First-principles data

## intermetallic Fe$_3$Co$_5$ (R-3m, rhombohedral), neutral B at an interstitial site (B$_\text{i}$), 32 atoms/cell
r²SCAN results
largest shift of a host atom: 0.395 Å

## CaY2SnN (P4/mmm), neutral B interstitial, 30-atom cell
r²SCAN results
largest shift of a host atom: 0.065 Å